Computed values

* Si, complex of substitutional aluminum and the carbon interstitial (Al_Si–C_i), charge 0, spin 1/2, about C2v symmetry, nucleus: Si with 3 Si at 2.33 to 2.34 Å and 1 Al at 2.35 Å, 3.51 Å from the atom with the most spin, mean of 2 alike: PBEsol on HSE06 geometries net spin on the atom (in its Voronoi cell) 0.030 electrons